First-principles data

* SrCaZnP2 [Cmc21]: r²SCAN rms displacement along one axis at 298 K (Sr) 0.099 Å, rms displacement along one axis at 298 K (Ca) 0.108 Å, rms displacement along one axis at 298 K (Zn) 0.113 Å, rms displacement along one axis at 298 K (P) 0.097 Å